First-principles data

Sc3MgFe8 [R3m, no. 160] was studied in r2SCAN, where its E_f equals -0.09 eV atom⁻¹.
CuVTe2 [P21/m, no. 11] was studied in r2SCAN, where its E_f equals -0.41 eV atom⁻¹.